9R-barium ruthenate (R-3m) by optB88-vdW (remark: doubtful: the average over energy may be far from the value at the Fermi level itself, and can even change the other way) => electronic density of states near the Fermi level (within about 0.4 eV) 0.628 states/eV per atom